DFT results

We ran r2SCAN + T-matrix and Boltzmann transport on Ba on C's site in 4H-SiC (space group P63mc) (4H polytype, hexagonal (h) C site, charge +2, 2 unpaired electrons, no free-carrier scattering, 1e20 defects/cm³) (remark: this method missed its lab check on dopants that give free carriers; leaves out scattering by the defect's spin or reorientation) and found that its average mass-only phonon-defect scattering rate at 2 THz is 2.0 ns⁻¹, its average mass-only phonon-defect scattering rate at 3 THz is 17 ns⁻¹, its average mass-only phonon-defect scattering rate at 4 THz is 160 ns⁻¹, its average mass-only phonon-defect scattering rate at 6 THz is 230 ns⁻¹, its average mass-only phonon-defect scattering rate at 8 THz is 73 ns⁻¹ and its average mass-only phonon-defect scattering rate at 12 THz is 77 ns⁻¹.